Computed values

- ordered In0.5Ga0.5S0.5Se0.5, 2D sheet: DFT (r2SCAN) (remark: doubtful) E_vac − E_VBM 6.11 eV
- Sb2Ge3O9, 2D sheet, +1% uniaxial strain in its plane, at right angles to a shortest lattice vector: DFT (r2SCAN) E_vac − E_VBM 6.69 eV
- As2Te3 (arsenic telluride), 2D sheet, +1.6% biaxial strain in its plane: LDA+SOC E_vac − E_VBM 5.06 eV
- CdI2 (cadmium iodide), 2D sheet: rSCAN E_vac − E_VBM 6.73 eV
- ordered HfTe0.5Se0.5S, 2D sheet, +1.5% biaxial strain in its plane: WC E_vac − E_VBM 5.68 eV
- Bi2AsSb3Se4Te5, sheet, +2.4% uniaxial strain along a shortest lattice vector, other dimensions held: DFT (LDA) (remark: doubtful) E_vac − E_VBM 5.26 eV
- CrMoO6, 2D sheet, +1% biaxial strain in its plane: LDA+U (remark: doubtful) E_vac − E_VBM 8.81 eV
- Ge2SSe, sheet, -1% biaxial strain in its plane: PBE+SOC E_vac − E_VBM 4.60 eV
- GeBi2Te4, 2D sheet, +2% biaxial strain in its plane: DFT-PBEsol (remark: doubtful) E_vac − E_VBM 5.35 eV
- ZrSe2 (zirconium diselenide), 2D sheet: rSCAN E_vac − E_VBM 5.83 eV
- SnNBr, 2D sheet: DFT-PBE E_vac − E_VBM 6.32 eV
- MoS2 (molybdenum disulfide), 2D sheet, -0.8% uniaxial strain in its plane, at right angles to a shortest lattice vector: DFT-PBE E_vac − E_VBM 5.95 eV
- ordered Mo0.5W0.5Te2, 2D sheet: DFT-PBEsol E_vac − E_VBM 4.85 eV
- Al6Se5S, 2D sheet: HSE06@PBE E_vac − E_VBM 6.37 eV
- YBiTa2O4S4, 2D sheet: hybrid DFT (HSE06) (remark: doubtful) E_vac − E_VBM 5.55 eV
- InSe (indium monoselenide), 2D sheet, +4% uniaxial strain along a shortest lattice vector, other dimensions held: hybrid DFT (HSE06) E_vac − E_VBM 5.75 eV